First-principles data

We ran r²SCAN on SrCaCdN2 (space group P3m1) and found that its density is 5.13 g/cm³ and its cohesive energy is 3.43 eV/atom.
We ran HSE06 on monoclinic DyTiO3Cl (space group C2/m, monoclinic) (remark: 4f levels left out) and found that its calculated least direct gap is 4.96 eV.
When KNi2Te2 (space group I4/mmm) is calculated with r2SCAN+rVV10, the calculated band gap is 0.00 eV.
When tetragonal BaSmFe2O5 (space group P4/mmm, tetragonal) is calculated with HSE06, the formation energy is -2.48 eV/atom.
When orthorhombic YOs2B2 (space group Fddd, orthorhombic) is calculated with PBE, the magnetic moment is 0.00 μB/atom.
When tetragonal BaPd2Sb2 (space group I4/mmm, tetragonal) is calculated with r2SCAN+rVV10, the magnetic moment is 0.00 μB/atom.
When tetragonal NaRhSn (space group P4/nmm, tetragonal) is calculated with r²SCAN, the density is 6.00 g/cm³, the cohesive energy is 3.68 eV/atom and the states at Fermi level is 0.20 per eV per atom.
When triclinic Ba4TiGe3O12 (space group P1, triclinic) is calculated with HSE06, the magnetic moment is 0.00 μB/atom.